compound & space group & functional & max. longitudinal piezo coefficient e [C m⁻²] & highest longitudinal piezoelectric charge constant d [pC/N] & maximum shear piezoelectric charge constant [pC/N] & unsigned hydrostatic piezo coefficient d$_h$ [pC/N] & highest longitudinal piezoelectric coefficient g [mV m/N] & maximum k_t² [%] \\
\hline
Nb$_3$TeI$_7$ & P3m1 & r2SCAN+rVV10 and r2SCAN & 0.25 & 8.3 & 7.8 & 6.7 & 121 & 2.9 \\